DFT results

| Compound | Case | Method | Remark | Result |
|---|---|---|---|---|
| bare TiN(100) surface | reaction Mo(CO)6 → Mo(CO)5* + CO* at a full inhibitor layer of hexanethiol (bound by HexSH → C6H13S* + ½ H2; 5.6 per nm²), supercell area 1.78 nm², p$_{gas}$ = 10 Pa | transition-state theory on rev-vdW-DF2//r2SCAN+rVV10 | not checked against measurements; from a constrained structure, not a true saddle; its electronic state is in doubt; with estimated vibrations | log10 of the rate constant from the adsorbed state in s⁻¹ at 250 °C -73.6 |
| clean Ru(0001) | reaction Ru(acac)3 → Ru(acac)2* + acac* (Ru(acac)3 = tris(acetylacetonato)ruthenium) at a full inhibitor layer of butanethiol (bound by BuSH → C4H9S* + ½ H2; 5.7 per nm²), less one molecule per cell,, supercell area 1.57 nm², p$_{gas}$ = 10 Pa | transition-state theory on optB88-vdW//r2SCAN+rVV10 | not checked against measurements; a structure isn't fully relaxed; a surface atom is drawn up, over an unknown barrier; from a constrained structure, not a true saddle; with estimated vibrations | log10 of the rate constant from the adsorbed state in s⁻¹ at 250 °C -49.5 |
| a-HfO$_2$ (6.7 OH/nm²) | reaction CoCp2 → Co(C5H5)* + C5H5* (CoCp2 = bis(cyclopentadienyl)cobalt), supercell area 1.19 nm², p$_{gas}$ = 10 Pa | transition-state theory on optB88-vdW//r2SCAN+rVV10 | r2SCAN+rVV10 missed its lab check on sticking probabilities; a lower path may exist; a spin crossing wasn't calculated; a structure isn't fully relaxed; its electronic state is in doubt; one patch of a glass that a learned potential made; the path was followed in a higher electronic state; the saddle covers only part of the step; with estimated vibrations | log10 of the rate constant from the adsorbed state in s⁻¹ at 250 °C -6.1 |
| model SiOCH: methylated a-SiO$_2$, 2.8 Si-CH$_3$ nm⁻², 1.4 OH nm⁻² | reaction O-[C3H9Si]* + Cu(hfac)2 → O-Cu(hfac)* + [C3H9Si]hfac (Cu(hfac)2 = bis(hexafluoroacetylacetonato)copper) at a full inhibitor layer of (dimethylamino)trimethylsilane (bound by SiMe3(NMe2) + H* → SiC3H9* + C2H7N; 0.7 per nm²), supercell area 1.45 nm², p$_{gas}$ = 10 Pa | transition-state theory on HSE06-D3(BJ)//r2SCAN+rVV10 | not checked against measurements; an unconfirmed saddle; crowded by its periodic images; one patch of a glass that a learned potential made; the slab may have a lower form; with estimated vibrations | log10 of the rate constant from the adsorbed state in s⁻¹ at 250 °C -8.1 |
| clean Cu(111) | reaction CoCp(CO)2 → Co(C5H5)(CO)* + CO* (CoCp(CO)2 = dicarbonyl(cyclopentadienyl)cobalt) at a full inhibitor layer of acetic acid (bound by AcOH → C2H3O2* + ½ H2; 6.7 per nm²), less one molecule per cell,, supercell area 1.48 nm², p$_{gas}$ = 10 Pa | transition-state theory on optB88-vdW//r2SCAN+rVV10 | not checked against measurements; the inhibitors move aside, over an unknown barrier; with estimated vibrations | log10 of the rate constant from the adsorbed state in s⁻¹ at 250 °C -5.4 |
| clean W(110) | reaction [C4H9S]* + HfI4 → I* + [C4H9S]HfI3 at a full inhibitor layer of butanethiol (bound by BuSH → C4H9S* + ½ H2; 6.1 per nm²), less one molecule per cell,, supercell area 1.48 nm², p$_{gas}$ = 10 Pa | transition-state theory on optB88-vdW//r2SCAN+rVV10 | not checked against measurements; from a constrained structure, not a true saddle; the reference layer relaxed to a lower form; the top may be a constrained point on the way into the layer; with estimated vibrations | log10 of the rate constant from the adsorbed state in s⁻¹ at 250 °C -11.7 |
| clean Co(0001) | reaction Ru(tmm)(CO)3 → Ru(tmm)(CO)2* + CO* (Ru(tmm)(CO)3 = tricarbonyl(trimethylenemethane)ruthenium) at a full inhibitor layer of butanal (bound by butanal → C4H7O* + ½ H2; 6.1 per nm²), less one molecule per cell,, supercell area 1.47 nm², p$_{gas}$ = 10 Pa | transition-state theory on rev-vdW-DF2//r2SCAN+rVV10 | not checked against measurements; from a constrained structure, not a true saddle; the inhibitors move aside, over an unknown barrier; the reference layer relaxed to a lower form; the top may be a constrained point on the way into the layer; with estimated vibrations | log10 of the rate constant from the adsorbed state in s⁻¹ at 250 °C -14.7 |
| (0001)-oriented hexagonal La$_2$O$_3$ with a hydroxyl-terminated surface carrying 10.0 OH sites per nm² | reaction O-H* + Ru(EtCp)2 → O-Ru(EtCp)* + EtCpH (Ru(EtCp)2 = bis(ethylcyclopentadienyl)ruthenium) at a full inhibitor layer of aniline (bound by aniline + OH* → C6H6N* + H2O; 3.3 per nm²), supercell area 1.20 nm², p$_{gas}$ = 10 Pa | transition-state theory on ωB97M-V//r2SCAN+rVV10 | not checked against measurements; from a constrained structure, not a true saddle; the slab has a lower form; the surface has many forms, and lower ones may exist; with estimated vibrations | log10 of the rate constant from the adsorbed state in s⁻¹ at 250 °C -47.3 |
| amorphous MoO3 with 4.1 OH per nm² (a model of molybdenum's native oxide) | reaction MoCl5 → MoCl4* + Cl* at a full inhibitor layer of (dimethylamino)trimethylsilane (bound by SiMe3(NMe2) + H* → SiC3H9* + C2H7N; 2.7 per nm²), 1.46 nm² cell, gas at 10 Pa | transition-state theory on rev-vdW-DF2//r2SCAN+rVV10 | not checked against measurements; from a constrained structure, not a true saddle; may be too low, as electrons probably enter the slab's coarsely sampled conduction band; one patch of a glass that a learned potential made; with estimated vibrations | log10 of the rate constant from the adsorbed state in s⁻¹ at 400 °C 5.6 |
| β-Si$_3$N$_4$(0001) covered with Cl (6.0 nm⁻²) and NH (6.0 nm⁻²) | reaction N-H* + HfCp(NMe2)3 → N-Hf(C5H5)(NMe2)2* + HNMe2 (HfCp(NMe2)3 = (cyclopentadienyl)tris(dimethylamido)hafnium), supercell area 1.50 nm², p$_{gas}$ = 10 Pa | transition-state theory on rev-vdW-DF2//r2SCAN+rVV10 | this method missed its lab check on sticking probabilities; a higher saddle may lie on the way; an unconfirmed saddle; an upper limit; with estimated vibrations | log10 of the rate constant from the adsorbed state in s⁻¹ at 250 °C -23.7 |